{"formula": "trigonal CdBe7S5Se3", "sg": "P3m1, trigonal", "case": "(0001) biaxial strain, ε = +1%", "xc": "PBEsol", "atomic volume [Å³/atom]": 16.6}
{"formula": "rhombohedral CuZr2N", "sg": "R3m, rhombohedral", "xc": "PET-OMat-S (machine-learned potential)", "lowest zone-center optical phonon frequency (negative if imaginary) [cm^-1]": 120.1}
{"formula": "monoclinic Cu2CdPbS2Se2", "sg": "C2, monoclinic", "case": "+1.2% shear, axes [010] and [100]", "xc": "PET-MAD-S 1.6 (machine-learned potential)", "lowest zone-center optical phonon frequency (negative if imaginary) [cm^-1]": 55.05}
{"formula": "trigonal GaB2NSb2", "sg": "P3m1, trigonal", "xc": "r2SCAN", "remark": "without LO-TO splitting", "highest Γ-point phonon frequency [cm^-1]": 851}
{"formula": "TaRhZn2", "sg": "P4mm", "xc": "PBEsol", "C13 [GPa]": 141.5, "C33 [GPa]": 183.2, "C44 [GPa]": 101.0, "isotropically averaged Drude plasma energy [eV]": 2.788, "Drude ħω_p (ab-plane component) [eV]": 2.685, "ωp ∥ c [eV]": 2.982}
{"formula": "triclinic SrCuAgGeS3Se", "sg": "P1, triclinic", "xc": "PBEsol", "me* [mₑ]": 0.24}
{"formula": "rhombohedral ordered Mg0.6Hg0.4Se", "sg": "R3m, rhombohedral", "xc": "r2SCAN+rVV10", "atomic volume [Å³/atom]": 27.2}
{"formula": "trigonal Ta3ZrW2C3", "sg": "P3m1, trigonal", "xc": "PET-OMat-S (machine-learned potential)", "remark": "doubtful: the cell is unstable against strain in DFT", "C44 [GPa]": 83.72, "Poisson's ratio (Hill)": 0.295, "longitudinal sound speed in the polycrystalline material [km s⁻¹]": 5.261, "transverse acoustic velocity vT in polycrystalline form [km s⁻¹]": 2.839, "ΘD (elastic) [K]": 392.0}
{"formula": "tetragonal IrAgCu2", "sg": "P4/mmm, tetragonal", "case": "under 5 GPa pressure", "xc": "LDA", "atomic volume [Å³/atom]": 12.7}
{"formula": "cubic ordered Ge0.125Si0.875", "sg": "P-43m, cubic", "case": "uniaxial strain ∥ [111]: -1.2%", "xc": "Tersoff (force field)", "atomic volume [Å³/atom]": 20.2}
{"formula": "rhombohedral ScAsO3", "sg": "R3m, rhombohedral", "xc": "RS-DDH", "computed Eg (direct) [eV]": 6.657}
{"formula": "Hf2RuCu", "sg": "Fm-3m", "case": "-1.6% uniaxial strain along [110]", "xc": "PBEsol", "density of states N(E) averaged over approximately EF ± 0.2 eV [states/eV per atom]": 0.728, "average band velocity magnitude at EF [10⁵ m/s]": 3.775, "strain energy [meV atom⁻¹]": 1.779, "uniaxial tensile stress (negative in compression) [GPa]": -2.151}
{"formula": "rhombohedral ordered PbCdS0.5Se1.5", "sg": "R3m, rhombohedral", "xc": "PBEsol", "atomic volume [Å³/atom]": 24.5}
{"formula": "tetragonal ZnRuAs", "sg": "P4/nmm, tetragonal", "xc": "MACE-MPA-0 (machine-learned potential)", "formation enthalpy [eV per atom]": -0.22}
{"formula": "trigonal CaMg5As4", "sg": "P-3m1, trigonal", "case": "under biaxial strain of -4.5% in the (10-10) plane, other dimensions fixed", "xc": "HSE06", "average nearest-neighbour interatomic distance [angstrom]": 2.622, "shortest bond length from Ca to its first coordination sphere [angstrom]": 2.941, "longest Ca–neighbour distance in the first coordination sphere [angstrom]": 2.994}
{"formula": "orthorhombic CaZn4Se4Te", "sg": "Imm2, orthorhombic", "case": "+4.5% shear, axes [100] and [010]", "xc": "LDA", "computed Eg (direct) [eV]": 1.077}
{"formula": "cubic Rb2NaAlH6", "sg": "Fm-3m, cubic", "xc": "r2SCANh", "computed band gap [eV]": 3.48}
{"formula": "FeIrRhGe", "sg": "F-43m", "xc": "HSE06", "remark": "doubtful: the cells may be in different spin or electronic states, so their differences needn't come from the stated change", "lowest zone-center optical phonon frequency (negative if imaginary) [cm^-1]": -194.7}
{"formula": "tetragonal KNiF2Cl2", "sg": "P4/mmm, tetragonal", "xc": "r2SCAN", "ρ_calc [g/cm3]": 3.099, "average nearest-neighbour interatomic distance [angstrom]": 2.214, "lattice constant a [angstrom]": 3.808, "lattice parameter c [angstrom]": 7.637, "avg. NN distance at the Ni site (4 neighbors) [angstrom]": 1.904}
{"formula": "stannite Zn2CuInS4", "sg": "I-42m, tetragonal", "xc": "r2SCAN", "computed band gap [eV]": 1.19}
{"formula": "Ca2CuNiGe2", "sg": "P-4m2", "xc": "HSE06", "bulk modulus [GPa]": 61}
{"formula": "monoclinic Sr2CaPt3Si6", "sg": "C2/m, monoclinic", "xc": "r2SCAN", "remark": "without LO-TO splitting", "highest Γ-point phonon frequency [cm^-1]": 366}
{"formula": "orthorhombic LiRhF4", "sg": "Cmmm, orthorhombic", "case": "uniaxial strain ∥ [010]: +2.4%", "xc": "r2SCAN", "strain energy [meV atom⁻¹]": 0.932, "uniaxial tensile stress (negative in compression) [GPa]": 1.056}
{"formula": "tetragonal Rb2CdO2", "sg": "I4/mmm, tetragonal", "xc": "r2SCAN", "me* [mₑ]": 0.68}